Simulation summary

| Formula | Space group | System | Theory | sub-direct-gap refractive index at 2000 nm calculated with the HSE06 hybrid functional | HSE06 birefringence at 2000 nm (if below the direct band gap) |
|---|---|---|---|---|---|
| Mo3Sb4AsTe2 | I4/mmm, no. 139 | wavelength: 2000 | HSE06 with independent particles, at 2000 nm | 4.44 | 0.021 |